Simulation summary

- (001)-oriented TiO2/SnO2 superlattice in the rutile structure, 3 and 1 cation planes in turn, stress-free, space group Imma, the ideal rutile cell's axes a ≤ b: GGA-PBEsol (remark: not checked against measurements) lattice constant a 4.652 Å, lattice constant b 4.652 Å, lattice constant c 3.012 Å, volume per formula unit 32.59 Å³, largest deviation of a cell angle from 90° 0.7 degrees
- the gas-phase reaction Pt(acac)2 → Pt(acac) + acac, acac: acetylacetonato: a collision-limit estimate on ωB97M(2)//PBE0-D3(BJ) (remark: not checked against measurements) log10 of an upper bound on the high-pressure rate constant in s⁻¹ (200 °C) -30.5, log10 of an upper bound on the high-pressure rate constant in s⁻¹ (300 °C) -21.2, log10 of an upper bound on the high-pressure rate constant in s⁻¹ (400 °C) -14.7